We ran r2SCAN on tetragonal Ca2GeIr2Si (P4mm, tetragonal) and found that its average Bader volume of Ca is 14.9 Å3, its average Bader volume of Ir is 21.7 Å3, its average Bader volume of Ge is 25.0 Å3 and its average Bader volume of Si is 21.6 Å3.
When C16H16HgN2O8S2 (P-1) is calculated with r²SCAN+rVV10, the average Bader volume of N is 5.9 Å3, the average Bader volume of H is 5.7 Å3, the average Bader volume of Hg is 19.9 Å3, the average Bader volume of C is 10.2 Å3, the average Bader volume of O is 16.1 Å3 and the average Bader volume of S is 19.1 Å3.